Calculated properties

HSE03 run on Mn5ZnGa4 [P4/mmm], (110) surface, 7.6 Å film finished: DOS near E_F (about ±0.2 eV) = 0.381 states/eV per atom, spin polarization P close to the Fermi level = -15.80 %, largest atomic spin magnetic moment = 4.305 Bohr magnetons
r2SCAN+D3(BJ)-ATM run on 4H-Ge [P63/mmc], Pd substituting for Ge (site 2 of 2), 1 in 32 finished: calculated occupied-unoccupied gap = 0.000 eV
rev-vdW-DF2 run on tetragonal MgLa5Sc2 [I4mm], In atom occupying a Mg lattice site, on 1 of 4 sublattice sites finished: DOS near E_F (about ±0.4 eV) = 1.251 states/eV per atom
r²SCAN run on orthorhombic ordered In0.8Ga0.2As0.2Sb0.8 [Imm2] finished: calculated occupied-unoccupied gap = 0.000 eV
PBEsol run on trigonal ZnHfN2 [P3m1], C atom occupying a N lattice site (6-fold site), on 1 of 18 sublattice sites (remark: doubtful: the moment doesn't fit the electron count, so bands are partly filled on this k-mesh) finished: total spin moment m_s of the cell = 0.749 Bohr magnetons, largest atomic spin magnetic moment = 0.153 Bohr magnetons
r²SCAN run on tetragonal Pt12GaSn3 [P4/mmm], neutral Sn-on-Pt antisite defect (site 2 of 5), supercell of 32 atoms finished: DOS near E_F (about ±0.4 eV) = 0.463 states/eV per atom
PBEsol run on tetragonal CrMn2Ni [P4/mmm], (1 1 0) surface, film thickness 4.1 Å (remark: doubtful) finished: magnetic moment per atom = 1.06 μ_B/atom
HSE06 run on W, substitutional Ce, on 1 of 32 sublattice sites finished: DOS near E_F (about ±0.4 eV) = 0.329 states/eV per atom